Computed values

Formula & Case & Theory & Remark & Principal ²⁷Al hyperfine value (smallest in size) [MHz] & Principal ²⁷Al hyperfine value (middle in size) [MHz] & Principal ²⁷Al hyperfine value (largest in size) [MHz] \\
\hline
2H-aluminum nitride & Co$_{\mathrm{Al}}$, charge +1, spin 5/2, about C3v symmetry, nucleus: Al with 4 N at 1.89 Å, 4.99 Å from the atom with the most spin & hybrid DFT (HSE06) & the isotropic part lacks core polarization & 0.03 & 0.03 & 0.52 \\